Task: estimate the r2SCAN result for VNi (space group P4/mmm, #123).
Answer: average DOS within approximately ±0.2 eV of the Fermi level 0.866 states/eV per atom and average electron speed at the Fermi level 3.828 10⁵ m/s

Q: What does optB86b-vdW give for PtTe2 (space group P-3m1) (+1% uniaxial strain along [11-20])?
A: The average DOS within approximately ±0.2 eV of the Fermi level is 0.428 states/eV per atom, the average electron speed at the Fermi level is 5.670 10⁵ m/s, the strain energy is 0.768 meV atom⁻¹ and the uniaxial normal stress (compression negative) is 1.076 GPa.

Q: What does LDA (VWN) give for SnPtS₂Te₂ (space group P3m1, #156)?
A: The average DOS within approximately ±0.2 eV of the Fermi level is 0.414 states/eV per atom.

Q: What does LDA give for BaPt2Zn4 (space group I4/mmm)?
A: The average DOS within approximately ±0.2 eV of the Fermi level is 0.402 states/eV per atom.

Q: What does WC give for Cr₂Mn (space group Cmcm, #63)?
A: The average DOS within approximately ±0.2 eV of the Fermi level is 1.240 states/eV per atom.

Task: estimate the PBEsol result for InB4N3P2 (space group Cm).
Answer: average DOS within approximately ±0.2 eV of the Fermi level 0.131 states/eV per atom

Task: estimate the WC+SOC result for γ-MoC (space group P-6m2) (-1% biaxial strain in the (0001) plane).
Answer: average DOS within approximately ±0.2 eV of the Fermi level 0.211 states/eV per atom and average electron speed at the Fermi level 5.595 10⁵ m/s

Q: What does LDA give for AlB2-type CaSi₂ (space group P6/mmm, #191) (at a pressure of 10 GPa)?
A: The average DOS within approximately ±0.2 eV of the Fermi level is 0.438 states/eV per atom and the average electron speed at the Fermi level is 6.128 10⁵ m/s.

Q: What does LAK give for Lu₂PdAg (space group P4/mmm, #123) (remark: doubtful)?
A: The average DOS within approximately ±0.2 eV of the Fermi level is 0.521 states/eV per atom and the average electron speed at the Fermi level is 7.206 10⁵ m/s.

Q: What does LDA give for CdIr₂Ge₂ (space group I4/mmm, #139)?
A: The average DOS within approximately ±0.2 eV of the Fermi level is 0.285 states/eV per atom, the elastic modulus C11 is 189.0 GPa, the elastic modulus C12 is 195.7 GPa, the elastic modulus C13 is 130.2 GPa, the elastic modulus C33 is 263.5 GPa and the elastic modulus C44 is -8.21 GPa.

Task: estimate the BLYP result for LaIrPt (space group Imma).
Answer: average DOS within approximately ±0.2 eV of the Fermi level 0.675 states/eV per atom

Task: estimate the WC result for MgPd₃Ag₂ (space group P-3m1, #164).
Answer: average DOS within approximately ±0.2 eV of the Fermi level 0.211 states/eV per atom

Q: What does optB88-vdW give for MgLaGa₂ (space group P4/mmm, #123)?
A: The average DOS within approximately ±0.2 eV of the Fermi level is 0.505 states/eV per atom.

Q: What does r2SCAN give for TiV₄Mo₃ (space group P4/mmm, #123)?
A: The average DOS within approximately ±0.2 eV of the Fermi level is 1.250 states/eV per atom.

Q: What does HSE06 give for PtIr2 (space group P-3m1)?
A: The average DOS within approximately ±0.2 eV of the Fermi level is 0.820 states/eV per atom and the average electron speed at the Fermi level is 6.471 10⁵ m/s.

Q: What does r2SCAN give for Au₅In (space group R32, #155)?
A: The average DOS within approximately ±0.2 eV of the Fermi level is 0.283 states/eV per atom, the Drude plasma energy ħω_p averaged over directions is 7.648 eV, the Drude plasma frequency for light polarized in the basal plane is 7.598 eV, the Drude plasma frequency for light polarized along c is 7.748 eV, the (ρλ)_avg over directions is 10.69 10⁻¹⁶ Ω m² and the bulk resistivity × MFP, basal plane is 10.69 10⁻¹⁶ Ω m².

Task: estimate the HSE06 result for L10 TaIr.
Answer: average DOS within approximately ±0.2 eV of the Fermi level 0.608 states/eV per atom and average electron speed at the Fermi level 7.464 10⁵ m/s

Task: estimate the HSE06 result for La₄In₂O (space group I4/mmm, #139).
Answer: average DOS within approximately ±0.2 eV of the Fermi level 0.404 states/eV per atom, polycrystalline shear modulus in the Voigt-Reuss-Hill approximation 29.14 GPa, Hill Young's modulus EH 74.60 GPa, elastic modulus C11 111.8 GPa, elastic modulus C12 39.15 GPa and elastic modulus C13 33.39 GPa

Q: What does r2SCAN give for Ta₄GaZnC₂ (space group P-6m2, #187)?
A: The average DOS within approximately ±0.2 eV of the Fermi level is 0.341 states/eV per atom.

Task: estimate the BEEF-vdW result for GaBNSb (space group Pmc2₁, #26).
Answer: average DOS within approximately ±0.2 eV of the Fermi level 0.191 states/eV per atom

Q: What does r2SCAN give for HfCdZn (space group P4/nmm, #129)?
A: The average DOS within approximately ±0.2 eV of the Fermi level is 0.495 states/eV per atom, the Drude plasma energy ħω_p averaged over directions is 4.454 eV, the Drude plasma frequency for light polarized in the basal plane is 4.833 eV, the Drude plasma frequency for light polarized along c is 3.578 eV, the (ρλ)_avg over directions is 15.19 10⁻¹⁶ Ω m² and the bulk resistivity × MFP, basal plane is 12.68 10⁻¹⁶ Ω m².

Task: estimate the LDA result for Ti₂Ru₃RhAl₂ (space group I-4m2, #119).
Answer: average DOS within approximately ±0.2 eV of the Fermi level 0.490 states/eV per atom

Q: What does TM give for TiW2NbC2 (space group Pm) (on the lattice of TiTa2NbC2)?
A: The average DOS within approximately ±0.2 eV of the Fermi level is 0.382 states/eV per atom.

Q: What does LDA give for BaZnGa₂Al (space group I-4m2, #119) (+2% uniaxial deformation along [001], cell otherwise fixed)?
A: The average DOS within approximately ±0.2 eV of the Fermi level is 0.309 states/eV per atom, the strain energy is 2.588 meV atom⁻¹ and the uniaxial normal stress (compression negative) is 1.936 GPa.